1. interstitial H near the HfO$_{2}$/In-terminated InP(001) interface, 4.5 Å into the InP from interface 2, the lower cation-terminated (001) face of InP against HfO2, bonded to 1 H at charge +1, bonded to 1 In at charge -1: r²SCAN (remark: one site in one model; a metastable level in HSE06; its depth differs with its charge; the same calculation in HSE06 missed its lab check) 0/-1 trap level above the InP valence band edge 0.65 eV
2. Al$_{2}$O$_{3}$ (amorphous) on Ga$_{2}$O$_{3}$($\bar{2}$01) (β phase), O atom (bonded to 3 Al at 1.71 to 1.95 Å; 2.1 Å from the defect's centre; 0.9 Å into the amorphous Al2O3 from the interface) at an O vacancy (charge +2; 1.9 Å into the amorphous Al2O3 from the interface) in a stack: HSE06 (remark: one small model of the interface; the glass has partly ordered) ground-state intrinsic atomic orbital (IAO) charge on the oxygen atom -0.88 e
3. monoclinic HfO$_{2}$, defect pair of a tungsten atom occupying a hafnium lattice site and a barium atom occupying a hafnium lattice site (W$_{Hf}$–Ba$_{Hf}$), charge +1, spin 1/2, about C1 symmetry, nucleus: O with 3 Hf at 2.05 to 2.12 Å, 2.65 Å from the atom with the most spin: HSE06 (remark: a lower, rearranged state exists) ¹⁷O hyperfine coupling (A$_{xx}$ + A$_{yy}$ + A$_{zz}$)/3 -6.52 MHz, uniaxial hyperfine constant b of the oxygen-17 nucleus (A∥ = a + 2b) -4.21 MHz, ¹⁷O C$_{Q}$ -0.72 MHz, asymmetry of the EFG tensor 0.60, Voronoi atomic spin population ρ 0.023 electrons, PAW-sphere s spin population of the atom 0.001 electrons
4. Ti-atom interstitial in amorphous SiCN:H film material with hydrogen concentration of 39 at.%, net charge +2, Fermi energy at midgap, cell average over ground-state sites: HSE06 on r2SCAN geometries (remark: not checked against measurements; the glass is a bond-switching model; the glass settled further in some cells; this method may prefer other sites) solution energy relative to a free Ti atom -2.55 eV
5. wurtzite ZnO (P63mc), Ag on Zn's site next to a vacancy of Zn, net spin 2 μB at charge +1 and 1 μB at charge 0: DD-r2SCAN (remark: the spin is unsure) E(0/+) - E$_{VBM}$ 0.76 eV, donor ionization energy (0/+) 2.59 eV
6. amorphous In-Ga-Zn oxide (In:Ga:Zn = 1:3:2), O atom (of those within 4 Å) whose 1s level changes most at an O vacancy (charge 0): LAK with a full core hole on r2SCAN geometries (remark: such values missed their lab check; a learned potential made the glass; some sites include a lasting rearrangement of the glass) 1σ(E$_{centroid}$) for O K-edge XAS over 32 sites 0.21 eV, center of gravity of the O K-edge absorption between 528 and 548 eV, averaged over the 10 sites with 2 Ga and 1 Zn nearest neighbors (1 eV broadening, calibrated against the experimental ZnO peak) 538.69 eV, center of gravity of the O K-edge absorption between 528 and 548 eV, averaged over the 5 sites with 1 Ga and 3 Zn nearest neighbors (1 eV broadening, calibrated against the experimental ZnO peak) 538.69 eV, O K-edge XAS centroid (528–548 eV, 1 eV broadening, calibrated to the measured ZnO peak, averaged over the 4 O sites bonded to 1 In, 2 Ga and 1 Zn) 538.54 eV, O K-edge XAS centroid (528–548 eV, 1 eV broadening, calibrated to the measured ZnO peak, averaged over the 3 O sites bonded to 1 In, 1 Ga and 1 Zn) 538.57 eV
7. hafnon (HfSiO$_{4}$), defect pair of an oxygen monovacancy and a boron atom occupying a silicon lattice site (V$_{O}$–B$_{Si}$), charge 0, spin 1/2, about Cs symmetry, nucleus: O with 1 B at 1.39 Å and 2 Hf at 2.25 Å, 4.42 Å from the atom with the most spin: HSE06 ¹⁷O hyperfine coupling (A$_{xx}$ + A$_{yy}$ + A$_{zz}$)/3 -7.35 MHz, uniaxial hyperfine constant b of the oxygen-17 nucleus (A∥ = a + 2b) -3.33 MHz, ¹⁷O C$_{Q}$ 5.38 MHz, asymmetry of the EFG tensor 0.52, Voronoi atomic spin population ρ 0.041 electrons, PAW-sphere s spin population of the atom 0.001 electrons
8. CH$_{3}$CH$_{2}$CH$_{2}$* → CH$_{3}$CHCH$_{2}$* + H* step on the (101) face of Al/Cu-terminated θ-CuAl$_{2}$: r2SCAN+rVV10//rev-vdW-DF2 (remark: the same calculation in rev-vdW-DF2 missed its lab check) forward activation barrier from the adsorbed reactant 1.32 eV